| formula | symmetry | system | method | remark | shortest F–F distance [angstrom] | d_min(F–Al) [angstrom] | shortest Al–Al distance [angstrom] |
|---|---|---|---|---|---|---|---|
| Al (aluminum) | Fm-3m, #225 | random substitution of aluminum by fluorine, c = 2.9/100 per lattice site | DFT (PBEsol) | many defects may have changed form on relaxing | 2.34 | 1.83 | 2.69 |